Crystal & Symmetry & Case & Method & Remark & Result \\
\hline
PuReB2 & Pnma, orthorhombic & (101) slab & RPBE & - & adsorption energy of H by RPBE -0.98 eV \\
NiMn2N2 & I4/mmm, tetragonal & (001) slab & RPBE & - & adsorption energy of H by RPBE 0.37 eV; adsorption energy of OH by RPBE 0.63 eV; adsorption energy of H less that of OH by RPBE -0.26 eV \\
NbGa3 & I4/mmm & (112) surface & RPBE & - & adsorption energy of H by RPBE -0.20 eV; adsorption energy of N by RPBE -0.31 eV; adsorption energy of H less that of N by RPBE 0.11 eV \\
V6NiGe & Pm-3, cubic & (100) slab & RPBE & - & adsorption energy of H by RPBE -0.76 eV \\
Sr3Au8Sn3 & Pnnm, orthorhombic & (010) slab & RPBE & - & adsorption energy of H by RPBE 0.09 eV; adsorption energy of S by RPBE -0.97 eV; adsorption energy of H less that of S by RPBE 1.05 eV \\
VCu2 & Cmme, orthorhombic & (001) slab, slab: large & RPBE & - & adsorption energy of H by RPBE 0.18 eV; adsorption energy of S by RPBE -1.15 eV; adsorption energy of H less that of S by RPBE 1.33 eV \\
CaCu5-type LaCu5 & - & (10-10) slab & RPBE & - & adsorption energy of H by RPBE -0.57 eV; adsorption energy of OH by RPBE -1.83 eV; adsorption energy of H less that of OH by RPBE 1.25 eV \\
SmLu3 & P63/mmc, hexagonal & (0001) slab & RPBE & - & adsorption energy of H by RPBE -0.88 eV; adsorption energy of O by RPBE -3.39 eV; adsorption energy of H less that of O by RPBE 2.52 eV \\
Fe3Al2Ge & P-3m1, trigonal & (10-12) slab, slab: large & RPBE & - & adsorption energy of H by RPBE -0.622 eV \\
MoPt2-type WPt2 & - & (110) slab & RPBE & - & adsorption energy of H by RPBE -0.33 eV \\
Al2GeS & I-42d & (110) surface & RPBE & - & adsorption energy of H by RPBE 0.08 eV \\
Hf3CN2 & Immm, orthorhombic & - & RPBE & - & adsorption energy of H by RPBE -0.13 eV \\
Fe8Al & I4/mmm, tetragonal & (110) slab & RPBE & - & adsorption energy of H by RPBE -0.605 eV; adsorption energy of CO by RPBE -1.61 eV; adsorption energy of H less that of CO by RPBE 1.01 eV \\
TiMn2GaC2 & P63/mmc, hexagonal & (0001) slab & RPBE & - & adsorption energy of H by RPBE -0.55 eV; adsorption energy of N by RPBE -0.19 eV; adsorption energy of H less that of N by RPBE -0.37 eV \\
LuRhGe & Pnma, orthorhombic & (101) slab & RPBE & - & adsorption energy of H by RPBE -0.616 eV; adsorption energy of CO by RPBE -1.73 eV; adsorption energy of H less that of CO by RPBE 1.12 eV \\
BaTaO3 & Pm-3m, cubic & (100) slab & RPBE & - & adsorption energy of H by RPBE -1.42 eV \\
PdGaSn & F-43m & (111) surface & RPBE & relaxed again to a volume 8% larger than its try's & adsorption energy of H by RPBE 0.18 eV; adsorption energy of OH by RPBE 0.03 eV; adsorption energy of H less that of OH by RPBE 0.14 eV \\
D88 pentatitanium trisilicide & - & - & RPBE & - & adsorption energy of H by RPBE -1.20 eV \\
BaPd2Zn3 & Cmcm, orthorhombic & - & RPBE & +0.11 eV on another face & adsorption energy of H by RPBE -0.25 eV \\
PrAgSb2 & P4/nmm, tetragonal & (102) slab & RPBE & - & adsorption energy of H by RPBE 0.04 eV \\
SrPd5Sn3 & Cmcm, orthorhombic & (010) slab & RPBE & - & adsorption energy of H by RPBE 0.20 eV \\
TlY3N2 & P63/mmc, hexagonal & (10-10) slab & RPBE & - & adsorption energy of H by RPBE -0.56 eV \\
Ir2Ge5 & C2/c, monoclinic & (100) slab & RPBE & - & adsorption energy of H by RPBE -0.01 eV; adsorption energy of OH by RPBE 0.14 eV; adsorption energy of H less that of OH by RPBE -0.15 eV \\
BaPt4In4 & P42/nmc, tetragonal & (001) slab & RPBE & - & adsorption energy of H by RPBE -0.09 eV; adsorption energy of CO by RPBE -0.997 eV; adsorption energy of H less that of CO by RPBE 0.91 eV \\
BaPt2SnSb & P21/m, monoclinic & (100) slab & RPBE & - & adsorption energy of H by RPBE -0.12 eV; adsorption energy of S by RPBE -1.28 eV; adsorption energy of H less that of S by RPBE 1.16 eV \\
kotulskite (palladium monotelluride) & P63/mmc, hexagonal & (10-10) slab & RPBE & - & adsorption energy of H by RPBE 0.34 eV \\
Hf5C4O & C2/m & - & RPBE & - & adsorption energy of H by RPBE -0.016 eV \\
MgZnSeS & R3m, rhombohedral & (11-20) slab & RPBE & - & adsorption energy of H by RPBE 1.70 eV \\
antiperovskite Mn3ZnN & - & (100) slab & RPBE & - & adsorption energy of H by RPBE -0.31 eV; adsorption energy of N by RPBE -0.51 eV; adsorption energy of H less that of N by RPBE 0.199 eV \\
Gd3Ni7B2 & P63/mmc & (0001) surface & RPBE & - & adsorption energy of H by RPBE -0.788 eV; adsorption energy of CO by RPBE -2.14 eV; adsorption energy of H less that of CO by RPBE 1.35 eV \\
HfWSi & Pnma & (210) surface & RPBE & - & adsorption energy of H by RPBE -0.93 eV \\
Ti2CoNi & P4/mmm, tetragonal & (110) slab & RPBE & - & adsorption energy of H by RPBE -0.62 eV; adsorption energy of OH by RPBE -1.69 eV; adsorption energy of H less that of OH by RPBE 1.07 eV \\